DFT results

| crystal | symmetry | case | functional | remark | result | measured |
|---|---|---|---|---|---|---|
| Sr2InO3H | I4mm | - | DFT (r2SCAN) | - | heat of formation -2.1 eV/atom | - |
| AuAg$_4$Sn | C2/m, monoclinic | - | DFT-LDA | doubtful: it includes the strain energy of another functional's geometry | heat of formation 0.0 eV/atom | - |
| PS$_2$ | C2/m, monoclinic | - | rVV10 | without LO-TO splitting | highest Γ-point phonon frequency 488 cm-1 | - |
| Fr$_2$MnI$_2$Cl$_4$ | I4/mmm, tetragonal | biaxially strained by -1% in the (001) plane | hybrid DFT (HSE06) | - | calculated energy band gap 0.5 eV | - |
| LaRu$_2$GeAs | I4mm, tetragonal | - | hybrid DFT (HSE06) | - | calculated energy band gap 0.0 eV | - |
| PbGe$_5$Si$_2$ | Pmm2, orthorhombic | - | DFT (r2SCAN) | - | mass density 5.425 g/cm3; mean distance to the closest neighbouring atom 2.435 angstrom; a-axis lattice constant 4.074 angstrom; unit-cell parameter b 8.142 angstrom; lattice parameter c 5.781 angstrom; mean Pb-site bond distance (CN = 4) 2.649 angstrom | - |
| ordered GeS$_{0.5}$Se$_{0.5}$ | I4$_1$/amd, tetragonal | under an applied pressure of 2 GPa | DFT (PBEsol) | - | volume per atom 20 Å³/atom | - |
| TiGe$_2$O$_6$ | P$\bar{3}$1m, trigonal | - | SevenNet-l3i5 (machine-learned potential) | - | incompressibility 213 GPa | - |
| wurtzite aluminium nitride | P6$_3$mc, hexagonal | - | hybrid DFT (HSE06) | - | calculated smallest direct gap 5.646 eV | band gap = 6.2 eV (wurtzite, 298 K) |
| MgLu2IrO6 | R-3 | - | vdW-DF | - | calculated energy band gap 0.0 eV | - |
| Mo2STe3 | P-3m1 | -3% biaxial strain in the (0001) plane, other dimensions held | BEEF-vdW | without LO-TO splitting | highest Γ-point phonon frequency 402 cm-1 | - |
| AlBiSe | P2$_1$/m, monoclinic | -1.2% [010] uniaxial strain | rVV10 | without LO-TO splitting | highest Γ-point phonon frequency 367 cm-1 | - |